## K2AgVCl6 [P-3m1], (10-10) surface, 17.8 Å film
HSE06 results
ionization potential (IP): 6.38 eV

## Al [R-3m], (10-10) surface, 10.7 Å film
r2SCAN results
DOS near EF (about ±0.2 eV): 0.416 states/eV per atom

## Mn-Fe-Pt-Ni compound MnFe2Pt2Ni5 [P4/mmm], Cu atom occupying a Ni lattice site (next to 4 Fe, 4 Ni and 4 Pt), Cu doping level: 20%
PBEsol results
DOS near EF (about ±0.4 eV): 1.156 states/eV per atom
near-EF spin polarization: -21.83 %
net spin magnetic moment per cell: 11.22 Bohr magnetons
largest atomic spin magnetic moment: 3.139 Bohr magnetons

## TaAl [I41/amd], (001) surface, 10.7 Å film
optB88-vdW results
theoretical bandgap: 0.00 eV
expt.: bulk TaAl (phase not stated): band gap = 0 eV (metallic, no gap)

## tungsten titanium vanadium carbide (WTi2VC4), (11-20) film, thickness ≈ 8 Å, Nb substituted for the outermost Ti
r2SCAN results
WF: 4.13 eV

## (10-10)-oriented Cs3Cl2Br surface [P-3m1], d_slab = 8.6 Å
r2SCAN results
ionization potential (IP): 5.36 eV

## scandium nitride (Sc6N5) [C2/m]
MACE-MPA-0 (machine-learned potential) results
E_f: -1.81 eV atom⁻¹

## Sc-Ir-Sn compound Sc2Ir3Sn2 [R3m], neutral vacant Ir site (site 3 of 3), 28 atoms per supercell
LDA results
DOS near EF (about ±0.4 eV): 0.458 states/eV per atom

## (0 1 0)-oriented K2HOBr surface [P21/m], d_slab = 8.4 Å
r2SCAN results
ionization potential (IP): 5.24 eV

## Te [P212121], Bi at a substitutional site (site 2 of 4), 1-in-32 replacement
LDA results
remark: doubtful: it includes the strain energy of another functional's geometry
substitution energy E_sub: 0.09 eV

## yttrium silver palladium oxide (YAgPd6O8) [Pm-3], neutral vacant Pd site, 32 atoms per supercell
r2SCAN+rVV10 results
theoretical HOMO-LUMO energy gap ΔEHL: 0.000 eV

## BaPtPd2Ga4 [R-3m], neutral Pd-on-Ga antisite (4-fold site), 32-atom cell, from the pure elements
r2SCAN results
remark: doubtful
E_form: 0.45 eV

## Hf-Zr-Mo-Ir compound HfZrMoIr [F-43m]
HSEsol+SOC results
DOS near EF (about ±0.2 eV): 0.694 states/eV per atom
mean Fermi speed: 4.626 10⁵ m/s

## titanium molybdenum silicide (TiMoSi) [P31m], Nb atom occupying a Ti lattice site, 1-in-9 replacement
r2SCAN results
unit cell dimension a: 6.900 Å
cell parameter along the c axis: 3.280 Å
average of the 13 shortest interatomic distances from the doping site: 2.887 Å
ΔV/V (per-atom volumes): 0.290 %

## cesium silver rhodium fluoride (Cs2AgRhF6) [Fm-3m], (1 1 0)-oriented surface, d_slab = 6.2 Å
HSE06 results
theoretical bandgap: 3.15 eV

## TiIrSi [Pnma], Au substituting for Ir, 1 in 8
vdW-DF-cx results
remark: doubtful: it includes the strain energy of another functional's geometry
substitution energy E_sub: 1.44 eV

## (1 0 1)-oriented SnGeSe4 surface [P-42c], d_slab = 5.0 Å
r2SCAN results
ionization potential (IP): 6.23 eV

## ZrNbFe2Co2 [Imm2]
BLYP results
remark: doubtful: it includes the strain energy of another functional's geometry
energy of mixing ΔE_mix (reference states: ZrNbCo4 and ZrNbFe4, both in space group F-43m): 0.146 meV per atom

## aluminum telluride (Al2Te3) [I41md], Si atom occupying an Al lattice site, 1-in-12 replacement
LDA results
theoretical HOMO-LUMO energy gap ΔEHL: 0.000 eV

## (10-10)-oriented C14 Os2Ce surface [P63/mmc], d_slab = 4.6 Å
PBEsol results
theoretical bandgap: 0.00 eV
expt.: bulk Os2Ce (C14 (MgZn2 type), P63/mmc): band gap = 0 eV (a metal, no gap)

## FrSnAs [P63mc]
PBEsol results
remark: without LO-TO splitting
highest Γ-point phonon frequency: 201 1/cm

## gallium aluminum nitride (Ga5AlN6) [C222], neutral F interstitial, 24 atoms per supercell
vdW-DF results
theoretical widest gap in the density of states around EF: 2.414 eV
theoretical HOMO-LUMO energy gap ΔEHL: 0.000 eV

## Pd-Ag compound Pd3Ag4 [Immm], (1 0 0)-oriented surface, d_slab = 5.6 Å
HSEsol results
theoretical bandgap: 0.00 eV

## titanium molybdenum selenide (TiMo3Se8) [P-6m2], As atom occupying a Se lattice site (site 2 of 4), 1-in-24 replacement
MVS results
DOS near EF (about ±0.4 eV): 0.248 states/eV per atom